Calculated properties

Compound & Method & Remark & Result \\
\hline
TaN(100)/1L-ZrNCl junction & r2SCAN+rVV10 & - & unrelaxed work of separation W$_{sep}$ 1.284 J/m^2; interlayer spacing at the contact 2.639 angstrom; contact work function 3.044 eV; vacuum level with the sheet relative to that without it 1.450 eV \\
film of Pt$_2$Ga$_3$ on Si(110) & r2SCAN with HSE06 band edges & this method failed its lab check & Schottky barrier height for electrons 0.68 eV; Schottky barrier height for holes 0.44 eV \\
HfSiS(001) (P4/nmm)/BeSe(110) (F$\bar{4}$3m) & r2SCAN+rVV10 & - & closest atomic contact across the interface 2.15 angstrom; interface dipole potential step ΔV -0.22 eV \\
Sr$_{0.5}$Pb$_{0.5}$TiO$_3$/KNbO$_3$ heterostructure on PrScO$_3$(001) & a dielectric-dependent hybrid + spin-orbit coupling & - & barrier height for holes going from Sr$_{0.5}$Pb$_{0.5}$TiO$_3$ to KNbO$_3$ 0.732 eV; calculated energy gap of Sr$_{0.5}$Pb$_{0.5}$TiO$_3$ 2.640 eV; calculated energy gap of KNbO$_3$ 2.821 eV \\
CdS(110) (F$\bar{4}$3m) grown on BaZrO$_3$(110) (Pm$\bar{3}$m) & r2SCAN+rVV10 with HSE06 band edges & - & barrier height for holes going from CdS to BaZrO$_3$ 1.28 eV; barrier height for electrons going from BaZrO$_3$ to CdS -1.29 eV \\
Cr(110) on TiO2-ended BaTiO3(001) (cubic perovskite structure) & r2SCAN+rVV10 & this method failed a lab check: a work of adhesion's change between two substrates & work of separation 2.21 J/m^2; adhesion work (no more than twice the surface energy of the metal) 2.21 J/m^2; equilibrium wetting angle θ$_{eq}$ 107 ° \\
1T-TaSe$_2$/1L-PtSe$_2$ junction & r2SCAN+rVV10 with HSE06 band edges & this method failed a lab check: a barrier's change between two contacts, against spectra & Schottky barrier height for electrons 0.902 eV; Schottky barrier height for holes 0.84 eV \\
BiTaO$_4$(010) (Pnna) grown on BaAgSb(0001) (P6$_3$/mmc) & r2SCAN+rVV10 with HSE06 band edges & - & barrier height for holes going from BiTaO$_4$ to BaAgSb -3.36 eV; barrier height for electrons going from BaAgSb to BiTaO$_4$ 0.50 eV \\
AlAs0.1875P0.8125/GaP on GaP(001) & HSE06 + spin-orbit coupling & - & barrier height for electrons going from AlAs$_{0.1875}$P$_{0.8125}$ to GaP 0.617 eV; barrier height for holes going from AlAs$_{0.1875}$P$_{0.8125}$ to GaP -0.428 eV; calculated energy gap of AlAs$_{0.1875}$P$_{0.8125}$ 2.029 eV; calculated energy gap of GaP 2.218 eV \\
B$_2$Ti$_2$O$_7$ on top of AlGaAs$_2$ & dielectric-dependent PBE0 & a learned potential made the glass; this method failed its lab check & calculated insulator band gap 6.172 eV \\
RbCaF$_3$(100) (Pm$\bar{3}$m)/PtS$_2$(0001) (P$\bar{3}$m1) & r2SCAN+rVV10 & - & work of separation 0.30 J/m^2; closest atomic contact across the interface 2.98 angstrom; interface dipole potential step ΔV -0.14 eV \\
crystalline W3TiN4 on amorphous ZrO2 with 7 O/nm² between them & r2SCAN meta-GGA & a learned potential made the glass & vacuum WF of the gate electrode with the dielectric removed 6.663 eV \\